Simulation summary

A substitutional Si impurity at the S site in hexagonal Ga2S3 (P61) was studied in r²SCAN, against HSE06's band edges, where its donor level below the CBM equals 1.88 eV, its acceptor level position above Ev equals 2.34 eV and its ionization energy of the deepest defect level, measured from the nearer band edge equals 1.05 eV. Within PBEsol, ZrIrZn (Cmcm) is found to have a magnetization M of 0.00 μB/atom. The (012) facet of Pd13B2 (P-1) was studied in r2SCAN, where its E_vac − EF equals 4.86 eV. inverse spinel NiFe2O4 (P4122) was studied in r²SCAN+U, where its density equals 5.34 g/cc. Experiment gives NiFe2O4 (spinel, Fd-3m) a density of 5.268 g/cm³. Within r²SCAN+rVV10, without spin-orbit coupling, at 300 K, AgAlTeS (Cc) is found to have a DOS effective mass of electrons mde of 0.18 m0 and a density of states effective mass of holes mdh of 0.85 m0. The (110) facet of Nd5AgSe8 (I-4) was studied in r²SCAN+rVV10, where its surface energy equals 0.69 J/m². The (111) surface of Co7NiSi16 (Fm-3m) (no spin) was studied in PBEsol, where its surface energy equals 1.70 J/m². kotulskite (PdTe) (P63/mmc) was studied in PBEsol, where its E_f equals -0.38 eV per atom. In experiments on it, the formation enthalpy is -39 kJ/mol (298 K). MnGa2F6 (Pnma) was studied in r2SCAN, where its mean atomic volume equals 14.5 Å³ per atom. Within r2SCAN, the (100) facet of BaMg7Cd24Te32 (Fmm2) is found to have a surface energy of 0.28 J/m². Within RPBE, the (11-20) facet of CsHgBi (P63/mmc) is found to have a surface energy of 0.12 J/m². Within r2SCAN, the (112) surface of Ta4VSi3 (I4/mcm) is found to have an E_vac − EF of 3.97 eV. Within r2SCAN, Cs2TeSe2 (Cmc21) is found to have a r2SCAN electronic dielectric constant of 5.68. LuCoGa (Pnma) was studied in r²SCAN+rVV10, where its G-modulus equals 50 GPa and its elastic modulus (E) equals 127 GPa. Within r2SCAN, Sc3AlN2 (P63/mmc) is found to have an A({0001})/A_total from the Wulff construction of 11.7 %. Cu16Zn8CoSn7Se24S8 (P1) was studied in r2SCAN (remark: the magnetic order is undecided), where its magnetization M equals 0.02 μB/atom. Within HSE06, AgBi5Nb4O18 (Cm) is found to have a theoretical smallest direct band-gap energy Eg,dir of 4.03 eV, a density of 7.78 g/cc and a formation energy with respect to competing phases of 16 meV/atom. The (10-11) facet of AgMo6Se8 Chevrel phase was studied in r2SCAN, where its E_vac − EF equals 5.16 eV. The (10-12) surface of YGa3 (P63/mmc) was studied in r²SCAN+rVV10, where its surface energy equals 1.34 J/m². Rh4Zn3Sb (I4/mmm) was studied in r2SCAN, where its magnetization M equals 0.00 μB/atom. MnMoSeO6 (P21212) was studied in r²SCAN+U+rVV10, where its density equals 4.74 g/cc and its formation energy with respect to competing phases equals 57 meV/atom. SrMg6Ga2 (P4/mmm) was studied in r2SCAN, where its density equals 2.93 g/cc, its formation energy with respect to competing phases equals 3 meV/atom, its atomisation energy per atom equals 2.18 eV per atom and its electronic DOS g(EF) equals 0.35 per eV per atom. Within HSE06, Cu2CdSnSe3S (Cm) is found to have a magnetization M of 0.00 μB/atom. NaNbO3 (R3c) was studied in r2SCAN, where its density equals 4.55 g/cc, its formation energy with respect to competing phases equals -51 meV/atom and its atomisation energy per atom equals 5.94 eV per atom. Measurements on NaNbO3 (perovskite type) find a density of 4.556 g/cm³ (X-ray cell volume).